First-principles data

With LDA, we obtain for a (11-20)-oriented film of CaMg (slab thickness ca. 7 Å, Miller indices {110} referred to the underlying cubic lattice) a work function of 2.80 eV. Calculations on Pb<sub>Bi</sub> (site 2 of 4) in a sheet of ordered Bi<sub>2</sub>S<sub>0.5</sub>Se<sub>2.5</sub> (substituted fraction x = 1/8) with PBE+D3 (remark: doubtful) yield a work function of 5.77 eV. Calculations on the (100) surface plane of ordered PtGe<sub>0.5</sub>Si<sub>0.5</sub> [No. 31] (3.6 Å thick film) with PBEsol yield a work function of 4.95 eV. Calculations on the (11-20) surface plane of NaSn<sub>2</sub>As<sub>2</sub> [No. 166] (6.1 Å thick film) with PBEsol yield a work function of 4.41 eV. Calculations on the (100) surface plane of TiSi2-type titanium digermanide (6.3 Å thick film) with PW91 yield a work function of 4.08 eV. Calculations on Sb<sub>S</sub> in a sheet of Nb<sub>2</sub>CS<sub>2</sub> (x_Sb = 25%) with PBEsol+SOC (remark: doubtful) yield a work function of 5.61 eV. Calculations on a (10-10)-oriented film of ScAgGe (approximately 8 Å thick, indexed in the ordered unit cell, with Au on the outermost Ag sites) with r²SCAN+rVV10 yield a work function of 4.13 eV. Calculations on a (100)-oriented film of HgIn<sub>2</sub> (thickness ≈ 9 Å, Ag substituted for the outermost Hg) with PBEsol yield a work function of 4.09 eV. Calculations on the (110) surface plane of CoAl<sub>3</sub> [No. 123] (3.9 Å thick film) with PBEsol yield a work function of 4.42 eV. Calculations on an isolated sheet of Hf<sub>3</sub>S<sub>2</sub>Se<sub>2</sub>Te<sub>2</sub> with PBE (remark: doubtful) yield a work function of 4.89 eV. With PBEsol, we obtain for the (110) surface plane of L10 AuAg (10.3 Å thick film) a work function of 4.49 eV. Calculations on P<sub>S</sub> (site 3 of 5) in a sheet of HfSn<sub>2</sub>S<sub>5</sub>Se (x_P = 6.67%) with PBE yield a work function of 6.22 eV. Calculations on an isolated sheet of ordered FeS<sub>0.5</sub>Se<sub>0.5</sub> [No. 11] (1L) with r²SCAN+rVV10 (remark: doubtful) yield a work function of 4.74 eV. Calculations on the (110) surface plane of CsCl-type AuMg (9.2 Å thick film) with PBEsol yield a work function of 4.07 eV. With LDA, we obtain for the (001) surface of AuAg3 [C2/m] (9.8 Å film) a work function of 5.02 eV. Calculations on a (010)-oriented film of titanium monosilicide (TiSi) (thickness ≈ 8 Å, W substituted for the outermost Ti) with PBE yield a work function of 4.28 eV. With r²SCAN, we obtain for the (010) surface plane of ordered W<sub>0.75</sub>Mo<sub>0.25</sub> [No. 65] (6.7 Å thick film) a work function of 4.85 eV. Calculations on the (100) surface plane of Ag<sub>2</sub>NiSn [No. 129] (8.4 Å thick film) with MS2 yield a work function of 4.46 eV. With PBEsol, we obtain for the (110) surface plane of rock salt thorium monosulfide (8.0 Å thick film) a work function of 3.08 eV. Measurements on ThS (Fm-3m) find a work function of 3.4 eV (Richardson value, A = 100 A/cm2K2, thermionic emission). With PBE, we obtain for the (11-20) surface plane of Ti<sub>2</sub>Sn [No. 194] (7.0 Å thick film) a work function of 3.96 eV. Calculations on the (001) surface plane of pyrite-type palladium diantimonide (12.9 Å thick film) with PBE yield a work function of 4.43 eV. Calculations on the (11-20) surface of Si2CGe [R3m] (5.1 Å film) with PBE+D3(BJ) yield a work function of 4.82 eV. With RPBE, we obtain for the (0001) surface plane of α-rhodium(III) oxide (4.7 Å thick film) a work function of 5.02 eV. Calculations on the (100) surface plane of PtNiGeSi [No. 4] (9.7 Å thick film) with PBEsol yield a work function of 4.73 eV. With r²SCAN, we obtain for the (100) surface plane of Co<sub>2</sub>NiSi<sub>6</sub> [No. 139] (5.7 Å thick film) a work function of 4.97 eV. With PBEsol, we obtain for a (0001) film of Mn3Ir (about 8 Å thick, with Mg for the outermost Mn) a work function of 4.23 eV. Calculations on the (0001) surface plane of Pt<sub>2</sub>Bi<sub>3</sub>Sb [No. 148] (4.0 Å thick film) with r²SCAN yield a work function of 3.92 eV. Calculations on a neutral S vacancy in a sheet of HfS2 (36-atom cell) with PBEsol yield a work function of 5.74 eV. With LDA, we obtain for the (100) surface plane of ordered SnSe<sub>0.5</sub>Te<sub>0.5</sub> [No. 12] (7.1 Å thick film) a work function of 4.42 eV. Calculations on the (110) surface of Fe2PtCo [Pmmm] (8.5 Å film) with rSCAN yield a work function of 4.94 eV. Calculations on the (311) surface plane of CoCu<sub>2</sub> [No. 225] (8.2 Å thick film) with r²SCAN (remark: doubtful: the cells may differ in a second way, such as a distortion that only some of them made, so their differences needn't come from the stated change) yield a work function of 4.29 eV. Calculations on the (11-20) surface plane of CaGeSi [No. 160] (7.8 Å thick film) with r²SCAN yield a work function of 3.19 eV.